Calculated properties

* Sr₃W₂O₉ in R-3m: SOGGA11 (remark: doubtful: it includes the strain energy of another functional's geometry) E_f -2.25 eV/atom
* HgZn₃SSe₃ in Cm: HSE06 lattice constant a 13.48 Å, b lattice parameter 4.049 Å, c-axis length 7.063 Å, theoretical density 5.823 g/cm^3, mean NN distance 2.439 Å, cell angle beta (conventional cell) 100.0 °
* ordered Mg₀.₂₅Cd₀.₇₅S in C2/m: PET-OMat-S (machine-learned potential) lowest zone-center optical phonon frequency (negative if imaginary) 67.29 cm-1
* ordered Cd₀.₄Zn₀.₆Te in I-4m2, under +2.4% shear between [100] and [001]: r2SCAN strain energy 1.449 meV atom⁻¹, shear stress 0.622 GPa
* Sn₂SiS₂Se₄ in P3m1, at a pressure of 1 GPa: HSE06+D3 (V − V0)/V0 -4.234 %
* Sc₂Rh₄ZnGa in P4/mmm: MACE-MPA-0 (machine-learned potential) (remark: without LO-TO splitting) highest-frequency Γ mode without LO–TO splitting 266 cm-1
* NbRu₂Pt in C2/m: PBEsol calculated VBM–CBM gap 0.00 eV
* Ta2O5 in Cmmm, at 3 GPa: HSE06+BSE binding energy of the first direct exciton 0.507 eV, index of refraction n at a wavelength of 589 nm accounting for electron-hole attraction 2.364 [measured: Ta2O5 (phase not stated) at ambient pressure: refractive index 2.24 (single crystal, at 514.5 nm)]
* LiN₃ in C2/m: HSE06 calculated VBM–CBM gap 5.02 eV
* K2Li2SeS in Imma: vdW-DF-cx E_f -1.42 eV/atom
* KAsF₆ in R-3, using the KPF₆ cell parameters: r2SCAN lowest zone-center optical phonon frequency (negative if imaginary) 87.77 cm-1, mean clamped-ion dielectric constant 2.028, static refractive index n(0) averaged over directions 1.424, extraordinary minus ordinary refractive index 0.012
* Si₃GeSn₂ in I-4m2: PET-OMat-S (machine-learned potential) lowest zone-center optical phonon frequency (negative if imaginary) 66.40 cm-1, average lattice thermal conductivity at 300 K 43.11 W m-1 K-1, κL (⊥ c, 300 K) 48.00 W m-1 K-1, average κL at 300 K (isotopically pure) 53.02 W m-1 K-1
* NaScBi₂O₆ in R3, +3% (0001) biaxial strain, out-of-plane dimension fixed: SCAN0 calculated smallest direct gap 2.423 eV
* BaMg₂SeS₂ in Immm, +3% uniaxial strain parallel to [001]: r2SCAN maximum first-shell bond length around sulfur 2.614 Å, mean transverse strain ε_trans -0.707 %
* BaLaNi₂Ru₂Ge₄ in C222: BEEF-vdW volume per atom 19.6 Å³/atom
* Pt2Al3 in I4/mmm, on the lattice of Ru2Al3: LDA density of states N(E) averaged over approximately EF ± 0.2 eV 0.228 states/eV per atom
* TaTiGeSi₃ in C2: HISS density of states N(E) averaged over approximately EF ± 0.2 eV 0.181 states/eV per atom
* LaZnSn2 in P4/nmm: HISS calculated VBM–CBM gap 0.00 eV
* CaZn₅S₄Se₂ in P3m1: optB86b-vdW electron band mass 0.17 m0
* Ti₃TaAl₂C₂ in P3m1: PBEsol volume per atom 13.7 Å³/atom
* Ca₃BeN₂O in P4/mmm: PBEsol E_f -1.63 eV/atom
* NbRu in Pmmn: RPA@r2SCAN (remark: doubtful: it includes the strain energy of another functional's geometry) E_f 0.08 eV/atom
* Mg2NF in I41/amd: PBEsol+U calculated smallest direct gap 2.306 eV
* Ru₄ZrGe₃ in Im-3m: rev-vdW-DF2 E_f -0.29 eV/atom